Computed values

Zn3MgSeTe3(010) surface (Cm, #8), 4.3 Å thick film | PET-OMAD-S (machine-learned potential) | surface formation energy 0.26 J/m^2
calcium nitride chloride (Ca2NCl) (P6_3/mmc, #194), (11-20) slab, 7.2 Å thick film | HISS (remark: doubtful: it includes the strain energy of another functional's geometry) | surface formation energy 0.98 J/m^2
Al2AgMgSr(010) surface (Imm2, #44), 4.5 Å thick film | DFT (PBEsol) | surface formation energy 0.89 J/m^2
CuWTi2(110) surface (P4/mmm, #123), 8.9 Å thick film | r2SCAN+SOC | surface formation energy 2.34 J/m^2